Calculated properties

With r²SCAN+D3(BJ), we obtain for NaS2TaO7 (#63) a spectral reflectance at 589 nm of 11.02 %, a n(589 nm) of 1.994, an imaginary part of the refractive index at 589 nm of 0.000, a n(193 nm) of 1.791 and an imaginary part of the refractive index at 193 nm of 0.992.
Calculations on D022 vanadium trialuminide (strained +1.2% in shear between [100] and [001]) with GGA-PBEsol yield a spectral reflectance at 589 nm of 54.29 %, a n(589 nm) of 5.062, an imaginary part of the refractive index at 589 nm of 2.747, a n(193 nm) of 0.814 and an imaginary part of the refractive index at 193 nm of 3.069.
With SCAN, we obtain for Mg2FeH6 (Fm-3m) a spectral reflectance at 589 nm of 15.66 %, a n(589 nm) of 2.310, an imaginary part of the refractive index at 589 nm of 0.000, a n(193 nm) of 2.723 and an imaginary part of the refractive index at 193 nm of 1.490.
Calculations on AlBPSb (#6) ((001)-plane biaxial strain: -3%, cell clamped out of plane) with r²SCAN yield a spectral reflectance at 589 nm of 32.76 %, a n(589 nm) of 3.651, an imaginary part of the refractive index at 589 nm of 0.296, a n(193 nm) of 1.636 and an imaginary part of the refractive index at 193 nm of 2.899.